Computed values

compound  case  method  remark  silicon 2p initial-state chemical shift in binding energy, referenced to the perfect lattice and averaged over the 2 atoms in the higher-valued of 2 distinct sets lying 3.9 Å from the centre of the defect [eV]  Si 2p EB(defective) − EB(pristine) in the initial-state picture for an atom 4.0 Å from the defect centre [eV]  initial-state Si 2p core-level shift (CLS) in binding energy vs. pristine bulk, mean over 3 atoms 4.2 Å from the defect centre [eV]  Si 2p EB(defective) − EB(pristine) in the initial-state picture for an atom 4.4 Å from the defect centre [eV]  initial-state Si 2p core-level shift (CLS) in binding energy vs. pristine bulk, mean over 2 atoms 4.5 Å from the defect centre [eV]
diamond cubic silicon  Cl interstitial next to S at a substitutional site, charge +1  r2SCAN  such values missed their lab check; one k-point can split like atoms by about 0.3 eV; the frozen core may make Si's shifts 10 to 20% too large  0.46  0.21  0.15  0.24  0.24